DFT results

## SrBi₂O₆ (P3̄1m, no. 162), substitutional Cu on the Bi site, 1 of 6 replaced
DD-PBE0 results
computed widest gap in the density of states around E_F: 2.914 eV
computed energy gap between occupied and unoccupied states: 2.914 eV
lab value: undoped SrBi2O6 (P-31m): optical gap = 1.93 eV (diffuse reflectance)

## Ba₂CaMoO₆ (C2/m, no. 12), neutral Ba vacancy defect, supercell of 30 atoms
r²SCAN50 results
remark: doubtful: the run may have ended in a false, metastable or unconverged electronic or spin state
computed widest gap in the density of states around E_F: 1.893 eV
computed energy gap between occupied and unoccupied states: 0.000 eV
maximum atom-resolved spin moment: 0.842 Bohr magnetons

## SnSi7C8 (C2), B substituting for C (site 1 of 4), 1 in 24
DFT (PBEsol) results
remark: doubtful: the cell isn't fully relaxed
computed widest gap in the density of states around E_F: 1.038 eV
computed energy gap between occupied and unoccupied states: 0.000 eV

## rhombohedral LAO, substitutional Hf on the Al site, 1 of 8 replaced
HSE06 hybrid DFT results
computed widest gap in the density of states around E_F: 5.290 eV
computed energy gap between occupied and unoccupied states: 0.000 eV
lab value: undoped LaAlO3 (perovskite, R-3c): band gap = 5.6 eV

## monoclinic CaGe₂O₅, substitutional vanadium on the Ca site, 1 of 4 replaced
HSE06 hybrid DFT results
computed widest gap in the density of states around E_F: 2.251 eV
computed energy gap between occupied and unoccupied states: 1.998 eV
total spin magnetic moment of the cell: 3 Bohr magnetons
maximum atom-resolved spin moment: 2.399 Bohr magnetons

## SrCaMgPSb (Cc, no. 9), neutral Mg-on-Sr antisite, supercell of 30 atoms
HSE06 hybrid DFT results
computed widest gap in the density of states around E_F: 1.504 eV
computed energy gap between occupied and unoccupied states: 1.504 eV

## CsHIF₇ (P1̄, no. 2), substitutional K on the Cs site, 1 of 4 replaced
r²SCAN+SOC results
computed widest gap in the density of states around E_F: 5.248 eV
computed energy gap between occupied and unoccupied states: 5.248 eV

## chalcopyrite AgGaSe2 (I-42d), Re substituting for Ag, 25% Re
HSE06 hybrid DFT results
computed widest gap in the density of states around E_F: 0.215 eV
computed energy gap between occupied and unoccupied states: 0.000 eV
lab value: undoped AgGaSe2 (chalcopyrite, I-42d): band gap = 1.8 eV (298 K)